Simulation summary

Mg2GeSe4 (Fd-3m) by PBEsol => mean atomic volume 22.8 Å³/atom
NaPSe3 (P-1), (100) facet, 17.6 Å slab by HSE06 => electron affinity (EA) 3.94 eV
Zr3IrRhAuZn3 (P3), Ag incorporated on the Ir sublattice (Ag(Ir)), 1 in every 6 substituted by r²SCAN => energy of substitution 1.79 eV
Cs2Rh2NiS4 (cesium rhodium nickel sulfide), (110)-oriented film, around 8 Å in thickness, indices relative to the ordered structure's axes, outermost S exchanged for Te by HSE06 (remark: doubtful) => ionization energy 3.79 eV
SrPt2GaGe (P4/nmm), neutral Pt vacancy (4-fold site), 30-atom cell by r2SCAN+SOC => DOS within ~0.4 eV of EF 0.498 states/eV per atom
Cs2Cu3HfF12 (cesium copper hafnium fluoride) (R-3m) by r2SCAN0 (remark: not the ground state; doubtful) => computed maximum bandgap in the neighbourhood of the Fermi energy 6.081 eV
NbMo6 (R-3) by r²SCAN => DOS within ~0.4 eV of EF 0.526 states/eV per atom
V3Mo intermetallic (Fm-3m), neutral Mo monovacancy (v(Mo)), 32-atom simulation cell by LDA => DOS within ~0.4 eV of EF 1.381 states/eV per atom
Pt2CuZn intermetallic (R-3m), neutral Pt monovacancy (V(Pt)), 36-atom simulation cell by HSEsol => DOS within ~0.4 eV of EF 0.356 states/eV per atom
Sr4SnO6 (strontium tin oxide) (R-3c), neutral H interstitial defect (H(i)), 44-atom cell, μi = μi(pure element) by PBEsol => energy of formation 1.51 eV
YCuO3 (yttrium copper oxide) (Pbcm), (010) facet, 12.1 Å slab by PBEsol => ionization energy 5.45 eV
Cd2SPo (I-42d), (110) surface, 4.4 Å film by MS0 => electron affinity (EA) 3.48 eV
Ti2C (titanium carbide) (I4_1/amd), vanadium incorporated on the Ti sublattice, 1 in every 16 substituted by PBEsol => energy of substitution 0.47 eV
HfNiAuAl intermetallic (P-3m1), Sc incorporated on the Hf sublattice (Sc(Hf)), 1 in every 8 substituted by MS-PBEl (remark: doubtful: it includes the strain energy of another functional's geometry) => energy of substitution -0.33 eV
Zn5S2SeTe2 (Cm) by LDA => computed maximum bandgap in the neighbourhood of the Fermi energy 1.004 eV, computed ε(lowest unoccupied) − ε(highest occupied) 1.004 eV
Sn8Si7C (P1) by LDA => DOS within ~0.4 eV of EF 0.166 states/eV per atom
BaPdO3 (barium palladium oxide) (C2/m) by HSE06 => enthalpy of formation -1.45 eV per atom
BaLa2Co intermetallic (R-3m) by r²SCAN => DOS within ~0.2 eV of EF 0.874 states/eV per atom, mean magnitude of the group velocity on the Fermi surface 3.284 10⁵ m/s
Sc3Te4 (scandium telluride) (Pbam), Br incorporated on the Te sublattice (Br(Te)) (4-fold site), 1 in every 16 substituted by OFR2 (remark: doubtful: it includes the strain energy of another functional's geometry) => energy of substitution -0.33 eV
Sr2MgPt4Ga3 intermetallic (P-4m2), neutral Ga monovacancy (V(Ga)) (8-fold site), 40-atom simulation cell by r²SCAN => mean outward NN displacement Δr around the defect 0.058 Å, max. displacement of host atoms 0.217 Å
Ru2Pt2CuAgAl12 (I4mm) by PBEsol (remark: doubtful: the cell and its end members may not have kept one structure) => E_mix (ref. RuPtCuAl6 and RuPtAgAl6, both P4mm) -0.769 meV atom⁻¹
Sc2AuGa3 intermetallic (P3m1) by AM05 (remark: doubtful: it includes the strain energy of another functional's geometry) => enthalpy of formation -0.71 eV per atom
Ba2Mg3Ag intermetallic (R-3m) by r²SCAN => a 6.361 Å, c lattice constant 16.30 Å
InNiF6 (R-3), (10-10) surface, 5.8 Å film by PBEsol => maximum spin magnetic moment on a single atom 1.885 μB
cassiterite (SnO2), Au incorporated on the Sn sublattice (Au(Sn)), with 25% gold by r²SCAN => a 4.803 Å, c lattice constant 3.196 Å
AlNiTe2Br2 (P-1) by rev-vdW-DF2 => average bond length from Al to its 6 closest atoms 2.677 Å
Cs2ZrCl4Br2 (C2/m), neutral Br monovacancy (V(Br)), 36-atom cell, μi = μi(pure element) by vdW-DF-C09 (remark: doubtful: it includes the strain energy of another functional's geometry) => energy of formation 4.02 eV
tetragonal rutile VO2, (110) facet, 6.4 Å slab by PBEsol+SOC => work function Φ 5.32 eV; vs measured: VO2 (P21/c): work function = 4.81 eV
HfFeIrGa (F-43m) by PBEsol => DOS within ~0.2 eV of EF 0.147 states/eV per atom, VRH shear modulus G 101.4 GPa, Young's modulus (Voigt–Reuss–Hill average) 263.7 GPa, second-order elastic constant C11 339.1 GPa, second-order elastic constant C12 161.2 GPa, second-order elastic constant C44 110.6 GPa
ErTl (Pm-3m), (110) surface, 5.3 Å film by r²SCAN (remark: doubtful) => γ_surf 0.81 J/m2
PtAu5Cu6 intermetallic (Immm), (001) facet, 17.7 Å slab by PBEsol => γ_surf 1.50 J/m2
InAl3PAs3 (Pmm2), neutral P-on-In antisite (P(In)), 32-atom simulation cell by HSE06 => computed maximum bandgap in the neighbourhood of the Fermi energy 0.543 eV